Computed values

We ran linear response in r2SCAN on Pm3CO2 (space group C2/c) and found that its electron-phonon coupling λ is 0.38.
When Ta5Mn3 (space group P-4m2) is calculated with DFT-r2SCAN, the calculated band gap is 0.0 eV.
When PbAuO2 (space group P-1) is calculated with DFT-HSE06, the calculated band gap is 1.3 eV.
When La3Ga3Al (space group Imm2) is calculated with r2SCAN+rVV10, the volume is 26 Å³/atom.
When ThMn2Co3 (space group P6/mmm) is calculated with DFT-r2SCAN, the formation energy is -0.1 eV/atom.
When Y3CBi (space group Cmmm) is calculated with r2SCAN, from the optical spectrum, the plasma energy of the free electrons is 2.81 eV.
When gamma-MoC is calculated with DFT-r2SCAN, the phonon-limited resistivity at 300 K along the best direction in r2SCAN, with any correction for spin-orbit coupling is 7.80 μΩ cm.
We ran AMSET without the carriers' screening of phonons (r2SCAN's bands fitted to HSE06's, with spin-orbit coupling) on Cu2MgSiSe4 (space group I-42m) and found that its mobility of holes at 600 K by AMSET is 18 cm²/(V s), its peak power factor with holes at 600 K by AMSET is 18.2 μW/(cm K²), its Seebeck coefficient with 10¹⁹ holes per cm³ at 600 K by AMSET is 439 μV/K, its peak figure of merit with holes at 600 K for an assumed lattice is 0.59, its mobility of holes at 600 K by AMSET along the second-best axis is 19 cm²/(V s) and its rate at which polar phonons scatter holes in the pure crystal at 600 K is 96.8 per ps.
When Rh2HfSi (space group Fm-3m) is calculated with r2SCAN, from the optical spectrum, the plasma energy of the free electrons is 4.10 eV.
When Sc5O7 (space group C2/m) is calculated with DFT-PBEsol, the calculated band gap is 0.0 eV.
When AsPO5 (space group P212121) is calculated with DFT-HSE06, the formation energy is -1.7 eV/atom.
When Mg3MoN4 (space group Pmn21) (temperature: 300, mass of: Mg, mass: 65.4) is calculated with Boltzmann equation in r2SCAN, with Mg's mass set to 65.4, the share of the lattice thermal conductivity that is tunnelling between modes at 300 K by the Boltzmann equation in r2SCAN, with one element's mass changed is 0.95 %, the share of the heat-carrying phonons' scattering that is by four-phonon collisions at 300 K by the Boltzmann equation in r2SCAN, with one element's mass changed is 3.2 %, the free path beyond which half of the heat is carried at 300 K by the Boltzmann equation in r2SCAN, with one element's mass changed is 166.5 nm, the lattice thermal conductivity along a at 300 K by the Boltzmann equation in r2SCAN, with one element's mass changed is 32.67 W/(m K), the lattice thermal conductivity along b at 300 K by the Boltzmann equation in r2SCAN, with one element's mass changed is 28.48 W/(m K) and the lattice thermal conductivity along c at 300 K by the Boltzmann equation in r2SCAN, with one element's mass changed is 33.77 W/(m K).
We ran ensemble Monte Carlo (on r2SCAN's valleys corrected by HSE06, with an input set by hand) on SrGeO3 (space group Pm-3m) (bands: hse06, direction: fastest, kelvin: 300, field: 300, length: 50, alpha: 0.26) (remark: with an input chosen by hand, with imaginary phonons left out) and found that its drift velocity of electrons at 300 kV/cm is 2.99 10⁷ cm/s, its mean energy of electrons at 300 kV/cm is 0.603 eV, its mean velocity of electrons over their first 50 nm at 300 kV/cm is 2.74 10⁷ cm/s and its electron mobility along the field by Monte Carlo is 450 cm²/(V s).
We ran DFT-r2SCAN on Ta5GaSn2 (space group I4/mcm) and found that its density is 13.90 g/cm³, its energy above competing phases is 21 meV/atom, its cohesive energy is 6.28 eV/atom and its states at Fermi level is 0.56 per eV per atom.
We ran the Boltzmann equation for a metal (on r2SCAN's electron-phonon coupling, with PBEsol's spin-orbit correction) on Hf5Al2C3 (space group R-3m) and found that its mean free path of electrons at 300 K in r2SCAN, with any correction for spin-orbit coupling is 10.6 nm, its phonon-limited resistivity at 300 K is 20.17 μΩ cm, its resistivity at 300 K of a square wire 8 nm wide in r2SCAN, with any correction for spin-orbit coupling is 24.7 μΩ cm, its Drude lifetime of the electrons at 300 K in r2SCAN, with any correction for spin-orbit coupling is 17.2 fs, its ratio of the highest to the lowest resistivity by direction in r2SCAN, with any correction for spin-orbit coupling is 6.73 and its phonon-limited resistivity at 300 K along the best direction in r2SCAN, with any correction for spin-orbit coupling is 14.45 μΩ cm.
We ran r2SCAN+rVV10 on CsErZnTe3(010) surface (space group Cmcm) (remark: 4f levels left out) and found that its ionization energy is 2.6 eV.